DFT results

Task: estimate the DD-PBE0 on HSE06 geometries result for Cd_Al in wurtzite aluminum nitride [No. 186] (charge +1, spin 1, about C1 symmetry, nucleus: Al with 4 N at 1.88 to 1.90 Å, 1.9 Å from the atom with the most spin, mean of 2 alike).
Answer: aluminum-27 nuclear quadrupole coupling eQV_zz/h 4.60 MHz and atomic spin population (Voronoi partitioning) -0.003 electrons

Q: What does HSE06 hybrid DFT give for the Zr_Al–Hᵢ complex in corundum (alumina) (charge -2, spin 1, about C3 symmetry, nucleus: Al with 6 O at 1.84 to 1.98 Å, 4.77 Å from the atom with the most spin, mean of 3 alike) (remark: the sign means little, as η is near 1)?
A: The aluminum-27 nuclear quadrupole coupling eQV_zz/h is 2.33 MHz and the nuclear quadrupole coupling asymmetry η is 0.93.